Computed values

When Os on Si's site in diamond cubic Si (space group Fd-3m) (in its lowest form at each charge) is calculated with DD-r2SCAN, the relaxation volume in charge state 0 is -1.7 Å3, the slope of the defect formation energy versus biaxial strain in the (001) plane (tensile positive) for charge state 0 is 13 meV/% and the strain derivative of the defect formation energy under uniaxial tension along [110], charge state 0 is 6 meV/%.
We ran scalar-relativistic r2SCAN on an isolated pair of neutral Be and S atoms (lowest electronic state found, the interaction energy over the bare nuclei's repulsion) (remark: not checked against measurements) and found that its Coulomb screening function at an internuclear distance of 0.7 Å is 0.0561, its Coulomb screening function at an internuclear distance of 0.8 Å is 0.0426, its Coulomb screening function at an internuclear distance of 0.9 Å is 0.0322, its Coulomb screening function at an internuclear distance of 1 Å is 0.0229, its Coulomb screening function at an internuclear distance of 1.1 Å is 0.0145 and its Coulomb screening function at an internuclear distance of 1.2 Å is 0.00758.
When hydrogen transfer from CH2CCHCC* to the Sc/Si-terminated ScSi(010) surface (c < a < b axis convention) to give CHCCHCC* and H* is calculated with optB88-vdW//rev-vdW-DF2 (remark: the same calculation in rev-vdW-DF2 missed its lab check), the activation energy (Ea) relative to the adsorbed reactant state is 1.00 eV.
When Ti on Ga's site in wurtzite GaN (space group P63mc) (charge 0, spin 1/2, about Cs symmetry, nucleus: Ga with 4 N at 1.93 to 1.95 Å, 3.23 Å from the atom with the most spin, mean of 2 alike) is calculated with DD-PBE0 on HSE06 geometries, the ⁶⁹Ga quadrupole coupling constant is 3.05 MHz and the atomic spin population (Voronoi partitioning) is 0.006 electrons.
We ran r2SCAN on heavily sulfur-doped GaAs (F-43m, 1.4×10²¹ dopant atoms/cm³ on 6.25% of the arsenic sites) (periodic array of neutral dopants, at the undoped r2SCAN lattice) (remark: rough, as the carriers share unlike valleys) and found that its average linear lattice expansion if the cell were free to relax is 0.189 % and its fractional lattice constant change divided by dopant number density is 1.38 Å3.
We ran r2SCAN ΔSCF on r2SCAN+rVV10 geometries on an O atom (in C2H6AlO3; bonded to C and O; accepting an H bond from O) of the adsorbed product of the step O-AlMe2* + O3 → O-AlMe(OOOMe)* (earlier: AlMe3 monomer binds at O-H and loses Me as CH4) on hydroxylated (0001) surface of α-Al2O3 with a bridging OH density of 15.3 nm⁻² (coverage 0.73 per nm²) (remark: not checked against measurements; the product may have lower forms) and found that its O 1s XPS shift, initial-state part (ref. O bonded to O in O3 gas) is -2.27 eV.
We ran r2SCAN on Co at the fcc Ir Σ5 (210)[001] symmetric tilt GB (substituting on the most open Ir site, one solute atom per 0.83 nm²) (remark: this method missed its lab check) and found that its E_seg vs. substitutional solute in bulk Ir (E_seg < 0: segregation favored) is 0.24 eV.
When ZnCaGe (space group P6_3/mmc) (r2SCAN structure) is calculated with PBEsol, the (ρ₀λ)_a, constant mean free path is 74.2 ×10⁻¹⁶ Ω m², the product of bulk resistivity and electron mean free path for current along c, with constant mean free path is 74.0 ×10⁻¹⁶ Ω m² and the ratio λ/⟨σ⟩ of mean free path to direction-averaged conductivity (constant λ) is 74.1 ×10⁻¹⁶ Ω m².
When MoBr4 (space group C2/m) is calculated with optB88-vdW//rev-vdW-DF2 (remark: not checked against measurements; open d shells are described poorly without a U), the harmonic-phonon reaction enthalpy for formation from solid Mo and Br2 gas (298 K, 1 bar) is -0.837 eV per atom.
We ran r2SCAN on an In atom (bonded to 6 O at 2.05 to 2.35 Å) in low-density a-InGaZnO4 (ρ = 5.53 g/cm³) (defect-free, quenched sample 5) (remark: such values missed their lab check, which had only other elements; a learned potential made the glass) and found that its ¹¹⁵In quadrupolar coupling constant C_Q is -149 MHz and its EFG asymmetry parameter η is 0.55.
When a single gas-phase pair of neutral Ar and Cd atoms (lowest electronic state found, head-on collision, by centre-of-mass energy) is calculated with scalar-relativistic CCSD(T) (remark: not checked against measurements), the apsis of the collision at 1000 eV is 0.584 angstrom and the apsis of the collision at 3000 eV is 0.3951 angstrom.
When a Si interstitial defect in cubic Dy2O3 is calculated with HSE06 (remark: a lower state may be missing; the host's gap may be too narrow; this method missed its lab check; 4f levels left out), the transition level ε(2+/4+) measured from the VBM is 3.36 eV, the transition level ε(2+/4+) measured down from the CBM is 2.11 eV, the transition level ε(0/2+) measured from the VBM is 4.27 eV and the transition level ε(0/2+) measured down from the CBM is 1.20 eV.